Simulation summary

monoclinic β-Ga₂O₃ (C2/m) with 2.5% of the Ga atoms replaced by Ta (9.5×10²⁰ cm⁻³), periodic array of neutral dopants, site beside 6 O, at the undoped r2SCAN lattice, site symmetry m, no spin-orbit coupling / LAK on r²SCAN geometries (remark: not checked against measurements) / band velocity relative to the undoped band's (corrected for the array's band folding, at the Fermi surface): 0.98 / spectral weight kept by the unfolded band (at the Fermi surface): 97 % / share of the band on Ta (at the Fermi surface): 1.7 % / share of the band on the replaced atom before doping (at the Fermi surface): 1.3 %